[PBEsol] Ga5AlAs2Sb4 [Cm]: computed electronic gap between occupied and empty levels = 0.025 eV